r²SCAN run on Σ19 (532)[-111] symmetric tilt grain boundary in diamond-cubic Si finished: nearest-neighbour Si–Si distance = 2.28 angstrom